Simulation summary

formula, system, functional, remark, ¹⁷O quadrupolar coupling constant C_Q [MHz]
low-density a-InGaZnO4 model with ρ = 5.24 g·cm⁻³, "O atom (bonded to 1 Ga and 3 Zn; 3.51 Å from the defect) at an O vacancy (charge 0; the missing O was bonded to 2 In and 2 Zn; nearest metals In at 1.5 Å, Zn at 2.3 Å, In at 2.3 Å, Zn at 3.3 Å and Ga at 3.4 Å)", LAK on r²SCAN geometries, such values missed their lab check; a learned potential made the glass, -3.03